{"compound": "triclinic Al₅K₂O₁₆Sb₃", "space_group": "P1, no. 1", "method": "DFT-r2SCAN", "density [g/cm³]": 4.75, "energy above competing phases [meV/atom]": 11, "cohesive energy [eV/atom]": 5.28}
{"compound": "trigonal Li₂MgO₈P₂Sr", "space_group": "P3̄, no. 147", "method": "DFT-r2SCAN", "net moment [μB/atom]": 0.0}